Computed values

Calculations on trigonal ZnMnS2 in P3m1 ((10-11)-layered antiferromagnetic order) with DFT-r2SCAN yield a mean atomic volume of 20.5 Å3/atom.
Calculations on PbLaAgSe3 in P21/m with PET-MAD-S 1.6 (machine-learned potential) yield a heat of formation of -1.20 eV/atom.
With DFT-HSE06, we obtain for monoclinic In4AuAg2 in C2/m (remark: doubtful: it includes the strain energy of another functional's geometry) a heat of formation of -0.07 eV/atom.
With MACE-MPA-0 (machine-learned potential), we obtain for tetragonal Mn4WTi5 in P4/mmm (under 4 GPa pressure) a shear modulus (VRH average) of 53.43 GPa, a Young's modulus (Voigt–Reuss–Hill average) of 146.5 GPa, a C11 of 284.5 GPa, a C12 of 140.2 GPa, a C13 of 136.5 GPa and a C33 of 303.6 GPa.
Calculations on tetragonal Al3FeMn2 in P4/mmm with PBEsol+SOC yield a magnetic moment of 0.00 μB/atom.
With PET-OMat-S (machine-learned potential), we obtain for AuSnAs in C2 a mean atomic volume of 26.3 Å3/atom.
Calculations on monoclinic In2PAs in Pm with PET-MAD-S 1.6 (machine-learned potential) yield a lowest optical-branch frequency at the BZ center (negative for an imaginary mode) of 42.92 1/cm.
Calculations on monoclinic AlInTeSe2 in Cm (at the lattice parameters of InAlTeS2) with HSE06+D3(BJ) yield a me* of 0.16 m₀.
Calculations on RhPdNi2Ga2 in P4mm with PET-OMat-S (machine-learned potential) yield a heat of formation of -0.37 eV/atom.
With BLYP+D3, we obtain for trigonal GeGaSbSe in P3m1 (remark: doubtful: it relaxed to a cell whose proportions differ from the given one's by over 8%) a C33 of 34.55 GPa, a C44 of 15.57 GPa and a Poisson's ratio νH in the Hill approximation of 0.262.
With PET-OMat-S (machine-learned potential), we obtain for VMoB2 in Cm a mean atomic volume of 9.8 Å3/atom.
With SevenNet-0 (machine-learned potential), we obtain for monoclinic Au7Al in P2/m a shear modulus (VRH average) of 5.91 GPa, a Young's modulus (Voigt–Reuss–Hill average) of 17.45 GPa, a Poisson's ratio νH in the Hill approximation of 0.478, an isotropic aggregate VP of 2.908 km/s, an isotropic aggregate VS of 0.600 km/s and a Debye temperature from elastic constants of 78.20 K.